Simulation summary

Ga$_{8}$NiY$_{2}$ in P4/mmm / r2SCAN / reflectance (λ = 450 nm) 66 % / reflectance (λ = 550 nm) 64 % / reflectance (λ = 633 nm) 64 % / reflectance (λ = 650 nm) 64 %
Cu$_{4}$NdP$_{2}$ in Pnnm / r2SCAN / reflectance (λ = 450 nm) 47 % / reflectance (λ = 550 nm) 48 % / reflectance (λ = 633 nm) 50 % / reflectance (λ = 650 nm) 50 %
CaLaNi6Pd2B2 in P6/mmm / r2SCAN / reflectance (λ = 450 nm) 49 % / reflectance (λ = 550 nm) 53 % / reflectance (λ = 633 nm) 55 % / reflectance (λ = 650 nm) 54 %
AuCu$_{5}$Pd$_{2}$ in I4/mmm / r2SCAN / reflectance (λ = 450 nm) 56 % / reflectance (λ = 550 nm) 62 % / reflectance (λ = 633 nm) 66 % / reflectance (λ = 650 nm) 67 %
SnSc$_{4}$Te$_{4}$ in C2/m / r2SCAN+rVV10 / reflectance (λ = 450 nm) 41 % / reflectance (λ = 550 nm) 37 % / reflectance (λ = 633 nm) 39 % / reflectance (λ = 650 nm) 40 %
Rh$_{3}$TiLa$_{2}$P$_{4}$ in P$\bar{4}$m2 / r2SCAN / reflectance (λ = 450 nm) 42 % / reflectance (λ = 550 nm) 51 % / reflectance (λ = 633 nm) 47 % / reflectance (λ = 650 nm) 45 %
Sn$_{4}$Sb$_{2}$TeSe in Fmm2 / r2SCAN+rVV10 / reflectance (λ = 450 nm) 71 % / reflectance (λ = 550 nm) 73 % / reflectance (λ = 633 nm) 70 % / reflectance (λ = 650 nm) 70 %
LaMgInBi3 in P21/m / r2SCAN+rVV10 / reflectance (λ = 450 nm) 56 % / reflectance (λ = 550 nm) 54 % / reflectance (λ = 633 nm) 52 % / reflectance (λ = 650 nm) 52 %
Sc2RuZn4 in P4/nmm / r2SCAN / reflectance (λ = 450 nm) 56 % / reflectance (λ = 550 nm) 54 % / reflectance (λ = 633 nm) 56 % / reflectance (λ = 650 nm) 58 %
InPtMg in P$\bar{6}$2m / r2SCAN / reflectance (λ = 450 nm) 62 % / reflectance (λ = 550 nm) 73 % / reflectance (λ = 633 nm) 75 % / reflectance (λ = 650 nm) 76 %
In$_{2}$Ag in I4$_{1}$/amd / r2SCAN / reflectance (λ = 450 nm) 79 % / reflectance (λ = 550 nm) 82 % / reflectance (λ = 633 nm) 84 % / reflectance (λ = 650 nm) 84 %
SnHg$_{2}$GeAs$_{4}$ in I$\bar{4}$ / r2SCAN+rVV10 / reflectance (λ = 450 nm) 40 % / reflectance (λ = 550 nm) 37 % / reflectance (λ = 633 nm) 41 % / reflectance (λ = 650 nm) 42 %